Calculated properties

HISS+SOC gives CuHg2InTeS3 (space group P1, triclinic) a CBM effective mass of 0.11 m_0.

r2SCAN+D3(BJ)-ATM gives Cs2MgBr4 (space group I4/mmm, tetragonal) a CBM effective mass of 0.38 m_0.

r2SCAN predicts that Au2HgCl3I (space group P1, triclinic) has a CBM effective mass of 1.07 m_0.

r2SCAN gives Be3Zn5S7Se (space group P3m1, trigonal) a CBM effective mass of 0.26 m_0.

WC gives HfHgSe2 (space group P3m1, trigonal) a CBM effective mass of 0.38 m_0.

PBEsol predicts that Cs2SnF3Br (space group I4mm, tetragonal) (remark: doubtful) has a CBM effective mass of 0.54 m_0.

PBEsol predicts that Li2Ga2SSe3 (space group C2, monoclinic) has a CBM effective mass of 0.25 m_0.

r2SCAN gives BaSrMo2O8 (space group Pm, monoclinic) (remark: doubtful) a CBM effective mass of 5.63 m_0.

PBEsol gives ordered Sr0.25Ba0.75S (space group R-3m, rhombohedral) a CBM effective mass of 0.43 m_0.

PBEsol predicts that BaCdO2 (space group R-3m) has a CBM effective mass of 0.28 m_0.

SCAN+rVV10 predicts that Mg8SeSTe6 (space group Pm, monoclinic) has a CBM effective mass of 0.21 m_0.

HISS gives Zn6HgSe3Te4 (space group R3m, rhombohedral) a CBM effective mass of 0.13 m_0.